HSE06 predicts that Ba3SrTi4O12 in I4mm has an electronic dielectric constant of 4.98, a refr. index of 2.23, a birefringence δ of 0.088, an optical reflectivity at photon energies below Eg of 0.145 and a clamped-ion polarisability of 34.6 Å³ per formula unit. r2SCAN+U and HSE06 predicts that Mg2ScWO6 in P1 has an electronic dielectric constant of 4.14, an ionic contribution to the dielectric constant of 13.6, a refr. index of 2.04, a birefringence δ of 0.053, an optical reflectivity at photon energies below Eg of 0.116 and a clamped-ion polarisability of 13.4 Å³ per formula unit. r2SCAN gives Ca2RhNbO6 in P21/c an electronic dielectric constant of 6.40, an ionic contribution to the dielectric constant of 16.1, a refr. index of 2.53, a birefringence δ of 0.064, an optical reflectivity at photon energies below Eg of 0.188 and a clamped-ion polarisability of 18.0 Å³ per formula unit. HSE06 predicts that SrCoF6 in C2/m has an electronic dielectric constant of 2.75, a refr. index of 1.66, a birefringence δ of 0.079, an optical reflectivity at photon energies below Eg of 0.061 and a clamped-ion polarisability of 8.54 Å³ per formula unit.